First-principles data

Q: What does r2SCAN+rVV10 give for the reaction N-H* + HfCl4 → N-HfCl3* + HCl at a full inhibitor layer of butanethiol (bound by BuSH + NH2* → C4H9S* + NH3; 3.8 per nm²), less one molecule per cell, on aminated (001) surface of monoclinic HfO₂ with bridging NH₂ and OH densities of 3.8 and 3.8 nm⁻², respectively (supercell area of 1.06 nm²) (remark: not checked against measurements; the slab has a lower form)?
A: The reaction energy including product desorption, relative to the separated reactants is -0.14 eV.

Q: What does rev-vdW-DF2//r2SCAN+rVV10 give for bis(cyclopentadienyl)dimethylhafnium adsorbed on a full inhibitor layer of butanethiol (bound by BuSH → C4H9S* + ½ H2; 6.1 per nm²) on bare W(110) (1.48 nm² cell) (remark: not checked against measurements)?
A: The molecular adsorption energy, E(surface + molecule) − E(surface) − E(molecule) is -0.39 eV.

Task: estimate the transition-state theory on rev-vdW-DF2//r2SCAN+rVV10 result for the reaction Al(iBu)3 → Al(iBu)2* + iBu* (Al(iBu)3 = triisobutylaluminium) at a full inhibitor layer of (dimethylamino)trimethylsilane (bound by SiMe3(NMe2) → SiC5H14N* + ½ H2; 1.9 per nm²), less one molecule per cell, on bare ruthenium(0001) (supercell area 1.57 nm², p_gas = 10 Pa) (remark: not checked against measurements; from a constrained structure, not a true saddle; with estimated vibrations).
Answer: log10 of the net rate per site in s⁻¹ at 150 °C, ignoring competing reactions 4.3, log10 of the net rate per site in s⁻¹ at 250 °C, ignoring competing reactions 4.1 and log10 of the net rate per site in s⁻¹ at 350 °C, ignoring competing reactions 3.8

Task: estimate the transition-state theory on r2SCAN+rVV10 result for H2 adsorbed on a full inhibitor layer of CF3COOH (bound by CF3COOH → C2O2F3* + ½ H2; 5.6 per nm²) on bare TiN(100) slab (supercell area of 1.78 nm²) (remark: this method missed its lab check on layers' densities and losses).
Answer: log10 of the desorption prefactor of the molecularly adsorbed species in s⁻¹ at 250 °C 11.1, log10 of the molecular desorption rate constant in s⁻¹ at 150 °C 11.8, log10 of the molecular desorption rate constant in s⁻¹ at 250 °C 11.7, log10 of the molecular desorption rate constant in s⁻¹ at 350 °C 11.6 and log10 of the molecular desorption rate constant in s⁻¹ at 450 °C 11.5

Task: estimate the HSE06-D3(BJ)//r2SCAN+rVV10 result for the reaction Ru(CO)3(dmbd·H)* + H2 → RuH(CO)3(dmbd·H)* + H* (with that H on an atom that held the fragment) on amorphous WO3 with 4.1 OH per nm² (a model of tungsten's native oxide), carrying the product of O-H* + Ru(dmbd)(CO)3 → O-Ru(CO)3(dmbd·H)* (1.46 nm² cell) (remark: not checked against measurements; a product has no bond to the surface, and might desorb; one patch of a glass that a learned potential made; other bonds change too).
Answer: reaction energy from the separated reactants to the adsorbed products -0.35 eV

Q: What does rev-vdW-DF2//r2SCAN+rVV10 give for the reaction Ru(tmm)(CO)3 → Ru(tmm)(CO)2* + CO (Ru(tmm)(CO)3 = tricarbonyl(trimethylenemethane)ruthenium) at a full inhibitor layer of butanethiol (bound by BuSH → C4H9S* + H*; 0.7 per nm²) on dried amorphous SiO2, with strained, exposed Si and 1.4 free OH per nm² (1.45 nm² cell) (remark: not checked against measurements; one patch of a glass that a learned potential made; the slab has a lower form)?
A: The reaction energy from the separated reactants to the adsorbed products is 0.97 eV and the reaction energy including product desorption, relative to the separated reactants is 1.15 eV.

Task: estimate the optB88-vdW//r2SCAN+rVV10 result for the reaction CoCp(CO)2 → Co(CO)2* + C5H5* (CoCp(CO)2 = dicarbonyl(cyclopentadienyl)cobalt) at a full inhibitor layer of aniline (bound by aniline → C6H6N* + ½ H2; 5.4 per nm²), less one molecule per cell, on bare Cu(111) (1.48 nm² cell) (remark: not checked against measurements; from a constrained structure, not a true saddle; the inhibitors move aside, over an unknown barrier).
Answer: ETS relative to the separated reactants 2.80 eV, activation energy from the adsorbed state 3.39 eV and transition-state energy difference between the inhibited and uninhibited surfaces (inhibited − uninhibited, each at its best site) 3.19 eV

Task: estimate the transition-state theory on rev-vdW-DF2//r2SCAN+rVV10 result for HfCl4 adsorbed on a full inhibitor layer of (dimethylamino)trimethylsilane (bound by SiMe3(NMe2) → SiMe3(NMe2)*; 0.9 per nm²) on F-terminated amorphous Al₂O₃ (7.2 F nm⁻²) (supercell area of 1.11 nm²) (remark: not checked against measurements; one patch of a glass that a learned potential made; the slab has a lower form; with estimated vibrations).
Answer: activation energy of non-dissociative desorption at 250 °C (Arrhenius) 1.08 eV, log10 of the molecular desorption rate constant in s⁻¹ at 150 °C 4.8, log10 of the molecular desorption rate constant in s⁻¹ at 250 °C 7.2 and log10 of the molecular desorption rate constant in s⁻¹ at 350 °C 8.9

Task: estimate the r2SCAN+rVV10 result for the reaction Ru(tmm)(CO)3 → Ru(tmm)(CO)2* + CO (Ru(tmm)(CO)3 = tricarbonyl(trimethylenemethane)ruthenium) at a full inhibitor layer of butanethiol (bound by BuSH + NH2* → C4H9S* + NH3; 3.4 per nm²), less one molecule per cell, on Si(100)-(2×1) surface with one NH₂ and one H per dimer and all NH₂ groups aligned on one side of the row (supercell area of 1.18 nm²) (remark: not checked against measurements; an unconfirmed saddle).
Answer: ETS relative to the separated reactants 1.33 eV, activation energy from the adsorbed state 1.93 eV and transition-state energy difference between the inhibited and uninhibited surfaces (inhibited − uninhibited, each at its best site) 0.12 eV

Task: estimate the transition-state theory on HSE06-D3(BJ)//r2SCAN+rVV10 result for the reaction MoO2Br* + H2 → MoHO2* + HBr on amorphous Ta₂O₅ with 4.7 OH per nm² plus the O-MoO₂Br* groups left by O-H* + MoO₂Br₂ → O-MoO₂Br* + HBr (supercell area 1.27 nm², p_gas = 10 Pa) (remark: not checked against measurements; one patch of a glass that a learned potential made; the adsorbed and transition states count from slightly different forms of the surface; the precursor's own reaction is doubtful; the slab has a lower form).
Answer: log10 of the net rate per site in s⁻¹ at 150 °C, ignoring competing reactions -14.7, log10 of the net rate per site in s⁻¹ at 250 °C, ignoring competing reactions -11.5, log10 of the net rate per site in s⁻¹ at 350 °C, ignoring competing reactions -9.2 and log10 of the net rate per site in s⁻¹ at 450 °C, ignoring competing reactions -7.6

Q: What does transition-state theory on r2SCAN+rVV10 give for the reaction N-[C6H12BO2]* + HfCl4 → N-HfCl3* + [C6H12BO2]Cl at a full inhibitor layer of pinacolborane (bound by HBpin + H* → BC6H12O2* + H2; 1.7 per nm²), less one molecule per cell, on a-Si₃N₄ with an areal density of 4.3 per nm² for NH₂ and 4.3 per nm² for NH (supercell area 1.16 nm², p_gas = 10 Pa) (remark: not checked against measurements; its edge-sharing tetrahedra may be unusually reactive; one patch of a glass that a learned potential made; the slab has a lower form; with estimated vibrations)?
A: The log10 A (s⁻¹), reaction from the adsorbed state, 250 °C is 13.1 and the log10(k/s⁻¹) from the adsorbed state at 250 °C is -10.1.

Task: estimate the optB88-vdW//r2SCAN+rVV10 result for the reaction C3H9OSi* + H2O → C3H10OSi + OH* at a full inhibitor layer of (dimethylamino)trimethylsilane (bound by SiMe3(NMe2) + H* → SiC3H9* + C2H7N; 2.5 per nm²) on native-oxide model for ruthenium consisting of a disordered RuO₂ layer on Ru(0001) with 3.8 OH per square nanometre (supercell area of 1.57 nm²) (remark: r2SCAN+rVV10 missed its lab check on layers' densities and losses; its electronic state is in doubt; one patch of a glass that a learned potential made).
Answer: reaction energy including product desorption, relative to the separated reactants 0.78 eV